Simulation summary

[HSE06] wurtzite CuI (space group P63mc), (10-10) surface, 14.5 Å film: conduction band minimum below the vacuum level = 2.64 eV; vs expt.: CuI (F-43m): electron affinity = 2.1 eV
[LDA (VWN)] tetragonal tin monoxide (remark: doubtful: the gap is so narrow that the bands may be crossed or inverted): calculated direct band gap = 1.862 eV; vs expt.: smallest direct gap = 2.27 eV
[PBE+D3(BJ)] cubic Ba2AgSb (space group Fm-3m): formation enthalpy = -0.80 eV atom⁻¹
[r²SCAN+rVV10] monoclinic Pt3TeS3Se2 (space group Cm), neutral missing Se atom (v_Se) (site 2 of 2), 27-atom cell, from the pure elements (remark: doubtful: it includes the strain energy of another functional's geometry): E_form = 1.76 eV